Calculated properties

At the transition-state theory on HSE06-D3(BJ)//r²SCAN+rVV10 level, the reaction Hthd → thd* + H* (by O-H scission, opening one of the surface's Si-O bonds; Hthd = 2,2,6,6-tetramethyl-3,5-heptanedione (enol)) on OH-terminated amorphous SiO₂ (4.1 OH nm⁻²) (cell footprint 1.45 nm², gas pressure set to 10 Pa) (remark: r2SCAN+rVV10 missed its lab check on sticking probabilities; one patch of a glass that a learned potential made; the slab has a lower form; with estimated vibrations) shows a lg(k/s⁻¹) for the reaction starting from the adsorbed state, 250 °C of -1.8.